r2SCAN+D3(BJ) predicts that the (101) surface plane of tetragonal Cu-Ga-Al compound CuGaAl [#129] (9.9 Å film) has a D(E) averaged from about 0.2 eV below to about 0.2 eV above EF of 0.452 states/eV per atom.

SevenNet-l3i5 (machine-learned potential) predicts that Mn3Ga2Al [Cmmm] has a V/N of 13 A^3/atom.

PBEsol predicts that rhombohedral Nb-Cu compound Nb6Cu7 [#166] (remark: without LO-TO splitting) has an ω_max(Γ) of 316 1/cm.

SevenNet-0 (machine-learned potential) predicts that tetragonal Ag5SF4 [#87] has a minimum optical phonon frequency ω_min at the Γ point (imaginary modes negative) of -28.36 1/cm.

PET-OMat-S (machine-learned potential) predicts that SrMnF6 [R-3m] has a second-order elastic constant C44 of 22.60 GPa, a ν (Hill average) of 0.372, an isotropic aggregate VP of 4.279 km s⁻¹, a S-wave velocity of the polycrystalline material of 1.934 km s⁻¹ and a Debye temperature (elastic) of 275.3 K.

PET-OMAD-S (machine-learned potential) gives S_{Se}^0 in orthorhombic W3VS6Se2 [#44] (24-atom cell, from the pure elements) (remark: doubtful: it includes the strain energy of another functional's geometry) an E_f of -0.4 eV.

PBEsol gives MoNi14Ga [P4/mmm] a D(E) averaged from about 0.4 eV below to about 0.4 eV above EF of 1.385 states/eV per atom, a degree of spin polarisation around EF of -33.19 % and a max. atomic spin moment ms of 0.682 μ_B.

LDA predicts that V_{Np}^0 in cubic Np3Se4 (neptunium selenide) [#220] (28-atom cell) has a D(E) averaged from about 0.4 eV below to about 0.4 eV above EF of 2.537 states/eV per atom, a degree of spin polarisation around EF of 96.96 %, a net spin magnetisation per cell of 45 μ_B and a max. atomic spin moment ms of 3.675 μ_B.

LDA predicts that Au_{Pd} in orthorhombic Ba-Pd-Ag-Sn compound BaPdAgSn2 [#67] (1 in 6) has a D(E) averaged from about 0.4 eV below to about 0.4 eV above EF of 0.486 states/eV per atom.

HSE06 gives orthorhombic W-Ni-Al compound WNiAl [#65] a calculated Eg of 0.0 eV.

r2SCAN gives the (100) surface plane of monoclinic VTaC2 (vanadium tantalum carbide) [#12] (19.4 Å film) a work function φ of 3.9 eV.

BEEF-vdW gives the (10-10) surface of HfAu2Al [P63/mmc] (11.4 Å film) (remark: doubtful) a D(E) averaged from about 0.2 eV below to about 0.2 eV above EF of 0.505 states/eV per atom.

HSEsol gives trigonal MgHg2Te3 (magnesium mercury telluride) [#156] a calculated largest spacing between adjacent energy levels near the Fermi level of 0.438 eV and a calculated energy separation between the highest filled and lowest empty states of 0.438 eV.

SevenNet-l3i5 (machine-learned potential) predicts that Mn_{In}^0 (site 2 of 2) in tetragonal Mn-Pt-In compound MnPt12In3 [#123] (32-atom cell, from the pure elements) has an E_f of 0.2 eV.

BEEF-vdW predicts that Au_{Cu} in tetragonal Ca-Mg-Cu compound CaMgCu [#129] (25% Au) has a D(E) averaged from about 0.4 eV below to about 0.4 eV above EF of 0.574 states/eV per atom.

r2SCAN predicts that In_{Si} (site 1 of 2) in trigonal TiMo2Si2C5 [#156] (1 in 8) has a D(E) averaged from about 0.4 eV below to about 0.4 eV above EF of 0.448 states/eV per atom.

TM predicts that Li_{In} in trigonal InSiTe3 [#162] (1 in 6) (remark: doubtful: it includes the strain energy of another functional's geometry) has a ΔE_sub of 0.2 eV.

PBEsol gives the (11-20) surface plane of trigonal Ni-Cu-Al compound NiCu3Al6 [#156] (6.1 Å film) a work function φ of 4.6 eV.

HSE06+D3(BJ) gives TiSnNbS6 [Cm] a D(E) averaged from about 0.4 eV below to about 0.4 eV above EF of 0.250 states/eV per atom.

LDA gives PdFeTe2 [P-3m1] (remark: doubtful) a minimum optical phonon frequency ω_min at the Γ point (imaginary modes negative) of 83.88 1/cm.

PBEsol gives Mn2CuCoSe4 [P-42m] (remark: doubtful) an E_f of -0.3 eV/atom.

MACE-MPA-0 (machine-learned potential) predicts that monoclinic Cu3Pd3In2SnSb [#6] has a Debye temperature (elastic) of 200.2 K.

PBEsol gives V_{As}^0 (site 2 of 5) in trigonal Ga6As5Sb [#156] (36-atom cell) (remark: doubtful) a net spin magnetisation per cell of 0.241 μ_B and a max. atomic spin moment ms of 0.030 μ_B.

PBEsol predicts that V_{N}^0 (site 5 of 6) in trigonal HfTi4NbN6 (hafnium titanium niobium nitride) [#156] (48-atom cell) has a D(E) averaged from about 0.4 eV below to about 0.4 eV above EF of 0.402 states/eV per atom.